DFT results

According to r2SCAN+rVV10, the band of the wag of CH2 bonded to two C (mixed with the twist of CH2 bonded to C and N; rock of CH2 bonded to C and N; the lower in wavenumber of 2 such; one mode per cell) at the reacting site after the step O-H* + SiMe3(NC4H8) → O-SiMe2(NC4H8)* + CH4 on α-cristobalite SiO₂(101) slab bearing 4.9 single silanols (≡Si-OH) per square nanometer of surface (supercell cross-section 1.6 nm²) (remark: not checked against measurements; the product may have lower forms) has an integrated IR absorption intensity per cell, polarised along the surface normal of 5.9 km/mol.